{"compound": "N at the Σ17(410)[001] STGB in fcc Cu", "system": "area per solute atom of 0.79 nm²", "method": "r2SCAN meta-GGA", "remark": "only its sign was checked against measurements", "change in Griffith work of interfacial separation per solute atom (Rice-Wang, negative if embrittling), solute at the energetically preferred site on either fracture surface [eV]": -0.45, "segregation-induced change in ideal work of fracture per unit area, solute at its most stable site on either fracture surface [J/m²]": -0.09}